Simulation summary

We ran r²SCAN+rVV10//rev-vdW-DF2 on CH3 adsorbed on Ru(10-15) precovered with 1.8 (EtCp) per nm² (1.69 nm² cell) (remark: the same calculation in rev-vdW-DF2 missed its lab check on clean surfaces; the clean surface's cell may differ in width) and found that its ΔΔE_ads vs. clean surface (positive = weaker binding) is 0.15 eV.

When the reaction O-AlMe(OiPr)* + H2O2 → O-Al(OMe)(OiPr)* + H2O (oxidant's insertion; following O-H* + AlMe2(OiPr) → O-AlMe(OiPr)* + CH4; the grafted Al is bonded to one O and one OH of the surface) on hydroxylated α-cristobalite SiO2(101) (single silanols, 4.9 OH/nm²) (1.63 nm² cell) is calculated with rev-vdW-DF2//r²SCAN+rVV10 (remark: not checked against measurements), the activation energy Ea measured from the adsorbed state is 1.22 eV, the transition-state energy relative to the separated reactants is 0.41 eV and the reverse barrier from an intermediate is 4.53 eV.

When an In atom (bonded to 6 O; 3.81 Å from the defect) at interstitial H (charge +1; as a hydroxyl; nearest metals In at 2.4 Å, In at 2.7 Å, In at 2.7 Å, In at 2.8 Å and In at 2.8 Å) in amorphous In2O3 is calculated with r2SCAN (remark: not checked against measurements; a learned potential made the glass; without the cell's charged background, about 0.2 eV higher per unit of positive charge; with the core hole its sign may differ), the initial-state ΔBE(In 1s) vs. the In mean in the defect-free film is -0.05 eV and the initial-state In 1s core-level binding energy shift relative to the same atom in the defect-free structure is 0.06 eV.

When technetium substituting for titanium (Tc(Ti)) in tetragonal SrTiO3 [I4/mcm] (charge +1, spin 1, about C1 symmetry, nucleus: Ti with 6 O at 1.89 to 2.01 Å, 3.91 Å from the atom with the most spin) is calculated with HSE06 (remark: hardly checked against measurements for such a metal; some of the distortion may be the host's own), the smallest-magnitude principal value of the ⁴⁷Ti hyperfine tensor is 0.90 MHz, the intermediate-magnitude principal value of the ⁴⁷Ti hyperfine tensor is 1.06 MHz, the principal value of A(⁴⁷Ti) with the largest magnitude is 1.06 MHz and the core-polarization (CP) term of the ⁴⁷Ti contact hyperfine interaction is 0.33 MHz.

When a free-standing [110] nanowire (d = 0.96 nm) of Al3Zr [I4/mmm] (D023 structure, 24 atoms per repeat, as Al18Zr6) is calculated with r2SCAN (remark: this method missed its lab check on elements' work functions; magnetic here, unlike the bulk, perhaps spuriously), the work function is 4.05 eV.

We ran optB88-vdW//rev-vdW-DF2 on the reaction MoF6* → MoF5* + F* on Mo(110) precovered with 10.7 O per nm² (1.12 nm² cell) (remark: the same calculation in rev-vdW-DF2 missed its lab check on clean surfaces' barriers; the layer has a lower arrangement that the search missed; the layer rearranges into a higher form than its reference, and a lower one may exist; any barrier to entering the layer is left out) and found that its transition-state energy referenced to the vapour-phase reactant is -1.28 eV.

When BH3 adsorbed on Ir(111) precovered with 1.9 hfac per nm² (1.61 nm² cell, hfac: hexafluoroacetylacetonate) is calculated with rev-vdW-DF2, the nearest-neighbour B_ads–Ir_surf distance is 2.12 Å, the nearest-neighbour H_ads–Ir_surf distance is 1.81 Å and the B–H bond length in the adsorbate is 1.34 Å.

We ran one-shot HSE06 on r²SCAN+rVV10 orbitals and geometries on a freestanding ZrO2 membrane with (001) faces and 6 cation layers, derived from the antipolar orthorhombic Pbca polymorph (indexed on a 10.1 × 5.3 × 5.1 Å cell, bare, doped with 2 Al for Zr and 1 O vacancy per 53 Å² cell, dopants in the outermost cation layer) (remark: the same calculation in r2SCAN+rVV10 missed its lab check; the doped film is only metastable with the dopants in the middle; includes a rearrangement of a face with the dopants in the middle) and found that its E_seg (referenced to the film center, negative if favorable) is -0.940 eV per Al.